thermal ALD of Ni2Al3 on Al-terminated Ni2Al3(10-11) from Ni(CH2CHCH2)2, then Al(C2H5)3, doses: 10 Pa for 2 s then 100 Pa for 10 s, with 5 s purges
functional: a mean-field microkinetic model on optB88-vdW//rev-vdW-DF2 (worse than guessing on published processes)
remark: this model missed its lab check; growth from the precursor alone may be false; the precursor already loosens a ligand as it lands; the model has no sink for the precursor's carbon, so any that stays limits growth; saturation is unsure, as dense layers rebuild the surface; growth, with solid C favoured; the co-reactant alone keeps depositing its own metal
net GPC (Al, 400 °C): 0.53 atoms/nm²
net GPC (Ni, 400 °C): 0.49 atoms/nm²

thermal ALD of NiAl on Al-terminated NiAl(100) from Ni(iPr-dad)2, then Al(CH3)3, then H2, doses: 10 Pa for 2 s then 100 Pa for 10 s then 100 Pa for 10 s, with 5 s purges, iPr-dad: 1,4-diisopropyl-1,4-diazabutadiene
functional: a mean-field microkinetic model on optB88-vdW//rev-vdW-DF2 (worse than guessing on published processes)
remark: this model missed its lab check; the model has no sink for the precursor's carbon, so any that stays limits growth; the cycles deposit an excess of the co-reactant's metal, with solid AlN favoured; the co-reactant alone keeps depositing its own metal
net GPC (Al, 400 °C): 2.6 atoms/nm²
net GPC (Ni, 400 °C): 0.00 atoms/nm²